1. acetic acid (CH3COOH) on pristine InP(110), intact molecule, surface coverage 0.68 nm^-2: r²SCAN+rVV10 shortest bond length between an O atom of the adsorbate and an In atom of the surface 2.26 angstrom, largest adsorption-induced change in C-O bond length -0.044 angstrom, largest adsorption-induced change in O-H bond length 0.030 angstrom, maximum change in C–C bond length upon adsorption -0.010 angstrom
2. AlMe2(OiPr) adsorbed on bare bixbyite In2O3(111), intact molecule, surface coverage 0.56 nm^-2: r²SCAN+rVV10 (remark: at best metastable, as a reacted form is lower in r2SCAN+rVV10) shortest bond length between an O atom of the adsorbate and an In atom of the surface 2.20 angstrom, shortest bond length between an Al atom of the adsorbate and an O atom of the surface 1.81 angstrom, largest adsorption-induced change in Al-O bond length 0.177 angstrom, largest adsorption-induced change in Al-C bond length 0.024 angstrom, largest adsorption-induced change in C-H bond length 0.011 angstrom